{"formula": "aminated m-HfO2(001) (3.8 μ-NH2 nm⁻², 3.8 μ-OH nm⁻²)", "case": "surface Hf atom (bonded to 5 O and N, and to O of the adsorbate; 1.2 Å below the adsorbate-free surface's top heavy atom) beside reacted CoCp(CO)2 (turned into C7H7CoNO2 (with NH2 from the slab, on Hf)), 0.95 nm⁻² coverage", "xc": "r2SCAN ΔSCF on r2SCAN+rVV10 geometries", "remark": "its lab check passed, but had no case like this; the surface is metastable, as it has a lower form; other products may be lower; less sure for a transition metal in a compound", "initial-state part of BE(Hf 4f7/2) − BE(substrate Hf 4f7/2) [eV]": -0.23}